Calculated properties

Formula  Symmetry  System  Method  Remark  Result
amorphous SiO$_{2}$ with 4.1 OH/nm²  -  reaction O-H* + ZnEt2 → O-ZnEt* + C2H6 (ZnEt2 = diethylzinc) at a full inhibitor layer of (dimethylamino)trimethylsilane (bound by SiMe3(NMe2) + H* → SiC3H9* + C2H7N; 2.8 per nm²), 1.45 nm² periodic slab, gas held at 10 Pa  transition-state theory on optB88-vdW//r2SCAN+rVV10  not checked against measurements; one patch of a glass that a learned potential made; the slab has a lower form; with estimated vibrations  log10 of the net rate per site in s⁻¹, ignoring competing reactions (150 °C) -7.1; log10 of the net rate per site in s⁻¹, ignoring competing reactions (250 °C) -6.0; log10 of the net rate per site in s⁻¹, ignoring competing reactions (350 °C) -5.3
β-Si3N4  P63/m  As on N's site, 6h N site, charge +2, As relaxed off the site, like an interstitial beside a vacancy, no free-carrier scattering, 1e20 defects/cm³, averaged over directions  r2SCAN + T-matrix and Boltzmann transport  this method missed its lab check on dopants that give free carriers; the defect's scattering is probably a little low; this method makes the pure crystal's conductivity far too high; a defect's relative effect may be much too large  reduction of the lattice thermal conductivity at 300 K 73 %
(NH$_{2}$ + H)/AlN(10-10) at full coverage (one NH$_{2}$ atop each surface Al, one H atop each surface N)  -  gain peak (mostly the antisymmetric deformation of CH3 bonded to C) in the infrared difference spectrum (after less before, reacting groups only, field normal to the surface, 20 cm-1 line width) of the step N-H* + Hf(NEtMe)4 → N-Hf(NEtMe)3* + HNEtMe, cell area 0.9 nm²  r2SCAN+rVV10  noisy force constants; the product may have lower forms  harmonic wavenumber 1471 cm-1
pristine (100) surface of TiN  -  reaction Si(nPr)(OMe)3 → C6H15O3Si* + H* (by C-H scission, with the H going to the surface's N; Si(nPr)(OMe)3 = trimethoxy(propyl)silane), 1.16 nm² periodic slab, gas held at 10 Pa  transition-state theory on r2SCAN+rVV10  this method missed its lab check on sticking probabilities; crowded by its periodic images; with estimated vibrations  log10 of the prefactor of the reaction from the adsorbed state in s⁻¹ (250 °C) 13.8; log10 of the rate constant of the reaction from the adsorbed state in s⁻¹ (250 °C) 0.5
diamond (C)  -  Pt interstitial (Pt$_{i}$)  r2SCAN with HSE06 band edges  a lower state may be missing; not converged with the cell's size  zero phonon line (electron capture at charge +1) 3.27 eV; relaxation energy (electron capture at charge +1) 0.16 eV; mean phonon energy (electron capture at charge +1) 92 meV; lower bound on the Huang Rhys factor (electron capture at charge +1) 1.7; classical barrier to nonradiative capture (electron capture at charge +1) 15.55 eV; emission width at 300 K (electron capture at charge +1) 0.29 eV
Ag atom dissolved interstitially in amorphous W$_{2}$N  -  largest-void insertion with ionic relaxation, mean of the per-site values  PBEsol on r2SCAN geometries  the same calculation in r2SCAN missed its lab check; a learned potential made the glass; other atoms move most in some hops; the glass settled further at some sites; single hops understate the barrier to diffusion  barrier of the easiest single hop 1.77 eV; solution energy at the easiest hop's saddle (against bulk Ag) 2.95 eV
cyclo[CCCH2CCHCHCHCH] adsorbed on Si-terminated PtSi(011) (axes b < a < c)  -  -  r2SCAN+rVV10//rev-vdW-DF2  the same calculation in rev-vdW-DF2 missed its lab check  formation energy (against CH4(g) and H2(g)) 11.07 eV
otherwise H-terminated Si(110)  -  band of the bend of SiH bonded to three Si (2 modes per cell) at the reacting site after the step SiH3* → SiH* + H2(g) (at two bonded surface atoms (Si-SiH3 and Si-H)), cell area 1.3 nm²  rev-vdW-DF2  not checked against measurements; the product may have lower forms  infrared intensity (per cell, field normal to the surface) 3.2 km/mol
amorphous indium-zinc oxide (1:3 In:Zn)  -  Zn atom (bonded to 4 O and 1 H; to 4 O without the defect; 1.71 Å from the defect) at interstitial H (charge -1; as H on metal; nearest metals Zn at 1.7 Å, Zn at 1.7 Å, Zn at 2.6 Å, Zn at 2.6 Å and Zn at 2.7 Å)  r2SCAN meta-GGA  not checked against measurements; a learned potential made the glass; usually not the lowest form at this charge; without the cell's charged background, about 0.2 eV higher per unit of positive charge; with the core hole its sign may differ  initial-state Zn 1s binding-energy shift (relative to its element's mean in the defect-free film) 0.29 eV; initial-state Zn 1s binding-energy shift (relative to the same atom without the defect) -0.01 eV
wurtzite AlN with Mg on 16.7% of the cation sites and Ti on 16.7% of the cation sites  -  (0001) film at +2% biaxial strain, one quasi-random Al32Mg8Ti8N48 cell  r2SCAN+rVV10  this method missed its lab check  optical permittivity perpendicular to c 5.01; optical permittivity along c 5.34
fluorinated α-Al2O3(0001), with 15.3 F per nm²  -  reaction Al(en)* + 3 F* → Al vacancy + AlF3(en)(g) (en = ethylenediamine) at a top Al atom (originally bonded to 3 O and 3 F), 1.37 nm² cell  ωB97M-V//r2SCAN+rVV10  not checked against measurements  desorption energy of the etch product 3.24 eV
amorphous In-Ga-Zn oxide (In:Ga:Zn = 1:2:1)  -  Ga atom (neighbours O at 1.87, 1.88, 1.90 and 2.02 Å; nearest metal Zn at 2.83 Å; 1.85 Å from the defect) at an O vacancy holding one H (charge 0; as H on metal; the missing O was bonded to 1 In and 2 Ga; nearest metals In at 1.7 Å, Ga at 1.8 Å, In at 2.7 Å, Ga at 2.8 Å and Ga at 3.3 Å)  LAK on r2SCAN geometries  not checked against measurements; a learned potential made the glass; it may ionize in a larger cell; the isotropic part lacks core polarization; this form is never the stable one in HSE06  isotropic ⁶⁹Ga hyperfine coupling 893 MHz; principal ⁶⁹Ga hyperfine value (smallest in size) 860 MHz; principal ⁶⁹Ga hyperfine value (middle in size) 862 MHz; principal ⁶⁹Ga hyperfine value (largest in size) 957 MHz